Q: What does LDA give for L11 CuNi (R3̄m) (remark: doubtful)?
A: The density of states N(E) averaged over approximately EF ± 0.2 eV is 0.799 states/eV per atom.

Task: estimate the WC result for hexagonal N₅Ta₄W (P6̄m2).
Answer: density of states N(E) averaged over approximately EF ± 0.2 eV 0.250 states/eV per atom

Q: What does GGA-PBEsol give for face-centered cubic ruthenium?
A: The density of states N(E) averaged over approximately EF ± 0.2 eV is 1.036 states/eV per atom and the Fermi velocity averaged over the Fermi surface is 6.999 10⁵ m/s.

Task: estimate the GGA-PBE result for SiSn (R3m) (-1.5% uniaxial strain along [11-20]).
Answer: density of states N(E) averaged over approximately EF ± 0.2 eV 0.111 states/eV per atom, E_strain 1.224 meV/atom and σ_uniaxial (tensile > 0) -1.046 GPa

Task: estimate the TPSS result for monoclinic CrMoSi₂ (P2₁).
Answer: density of states N(E) averaged over approximately EF ± 0.2 eV 0.877 states/eV per atom

Task: estimate the LDA result for trigonal Al₂C₂Nb₃Ti (P3m1) (+2.4% (0001) biaxial strain, out-of-plane dimension fixed).
Answer: density of states N(E) averaged over approximately EF ± 0.2 eV 0.427 states/eV per atom

Task: estimate the GGA-PBEsol result for cubic BGdPd₃ (Pm3̄m).
Answer: density of states N(E) averaged over approximately EF ± 0.2 eV 0.702 states/eV per atom, electron spin polarization in an energy window around EF -4.90 % and maximum local spin moment 6.778 μB

Q: What does r²SCAN give for tetragonal AgLiMnS₂ (I4̄m2) (remark: not the ground state)?
A: The density of states N(E) averaged over approximately EF ± 0.2 eV is 0.087 states/eV per atom, the electron spin polarization in an energy window around EF is 10.35 % and the maximum local spin moment is 4.207 μB.

Task: estimate the GGA-PBEsol result for α-Ta2C (P-3m1) (-1.5% biaxial strain in the (0001) plane) (remark: doubtful: the k-mesh, or the interpolation on it, may be too coarse).
Answer: density of states N(E) averaged over approximately EF ± 0.2 eV 0.224 states/eV per atom and Fermi velocity averaged over the Fermi surface 3.960 10⁵ m/s

Q: What does vdW-DF-cx give for rhombohedral Al₃Ir (R3̄m) ([11̄00] axis strained uniaxially by -2.4%)?
A: The density of states N(E) averaged over approximately EF ± 0.2 eV is 0.391 states/eV per atom, the E_strain is 5.206 meV/atom and the σ_uniaxial (tensile > 0) is -4.617 GPa.

Q: What does GGA-PBE give for infinite-layer CaCuO₂ (in the unit cell of CaFeO₂)?
A: The density of states N(E) averaged over approximately EF ± 0.2 eV is 0.168 states/eV per atom and the Fermi velocity averaged over the Fermi surface is 6.891 10⁵ m/s.

Q: What does TPSS give for CSi3 (P3m1) (+1% uniaxial strain along [0001], other dimensions held)?
A: The density of states N(E) averaged over approximately EF ± 0.2 eV is 0.224 states/eV per atom, the Fermi velocity averaged over the Fermi surface is 5.247 10⁵ m/s, the E_strain is 1.445 meV/atom and the σ_uniaxial (tensile > 0) is 3.162 GPa.

Q: What does GGA-PBEsol give for A15 GeTa₃ (Pm3̄n)?
A: The density of states N(E) averaged over approximately EF ± 0.2 eV is 1.090 states/eV per atom.

Task: estimate the GGA-PBEsol result for trigonal AgCoCu (P3m1) (remark: not the ground state).
Answer: density of states N(E) averaged over approximately EF ± 0.2 eV 0.870 states/eV per atom, Fermi velocity averaged over the Fermi surface 3.694 10⁵ m/s, electron spin polarization in an energy window around EF -63.93 %, maximum local spin moment 1.637 μB, directionally averaged bare plasma frequency 6.630 eV and intraband plasma energy for polarisation parallel to the basal plane 6.656 eV

Q: What does GGA-PBEsol give for monoclinic Co₅Ru (C2/m) (-1% equibiaxial strain in (100))?
A: The density of states N(E) averaged over approximately EF ± 0.2 eV is 1.527 states/eV per atom, the electron spin polarization in an energy window around EF is -23.22 %, the maximum local spin moment is 1.570 μB, the E_strain is 3.743 meV/atom and the mean in-plane stress (negative in compression) is -5.362 GPa.

Q: What does GGA-PBEsol give for NbRh3 (Pm-3m)?
A: The density of states N(E) averaged over approximately EF ± 0.2 eV is 0.551 states/eV per atom, the Fermi velocity averaged over the Fermi surface is 5.359 10⁵ m/s, the Voigt–Reuss–Hill shear modulus is 164.7 GPa, the VRH Young's modulus is 413.8 GPa, the C11 is 444.9 GPa and the C12 is 201.5 GPa.